Calculated properties

Crystal & Case & Functional & Remark & Threshold H ion energy for any lasting displacement damage [eV] & Threshold He ion energy for any lasting displacement damage [eV] & Threshold B ion energy for any lasting displacement damage [eV] & Threshold F ion energy for any lasting displacement damage [eV] & Threshold Ar ion energy for any lasting displacement damage [eV] & Threshold As ion energy for any lasting displacement damage [eV] \\
\hline
AlF$_{3}$ & F primary knock-on atom (PKA), α-AlF3 structure, bonded to 2 Al, 176-atom cell at 0 K, kicked along [-0.81 -0.19 1 0.1], 79° from pointing at a bonded neighbour, on a line that passes 0.8 Å from the F atom 3.3 Å ahead & r2SCAN molecular dynamics & not checked against measurements; may depend on the cell's size, as an interstitial ended nearer an image of its vacancy; from the kinematics of one head-on collision with a free atom & 179 & 59.5 & 37.0 & 34.2 & 39.1 & 53.0 \\